| compound | symmetry | functional | unscreened free-electron (Drude) plasma energy [eV] | ħω of the lowest plasmon [eV] | solar absorptance at zero transmittance [%] | T_lum (film thickness 10 nm) [%] | ⟨ε_2^inter⟩ (800–2500 nm) |
|---|---|---|---|---|---|---|---|
| FeCoGaSi | #216 | DFT (r2SCAN) | 3.76 | 20.99 | 49 | 27 | 24 |